According to r2SCAN+rVV10, Ni9 Sb1 Zn2 in P4/mmm has a near-Fermi-level density of states (DOS, window half-width ≈ 0.4 eV) of 0.744 states/eV per atom, a spin polarization P close to the Fermi level of -46.58 % and a largest on-site spin moment of 0.546 Bohr magnetons.
At the r2SCAN+D3(BJ)-ATM level, a neutral hydrogen interstitial in Au1 Cu5 Sn4 in P1 (30-atom cell) shows a near-Fermi-level density of states (DOS, window half-width ≈ 0.4 eV) of 0.287 states/eV per atom.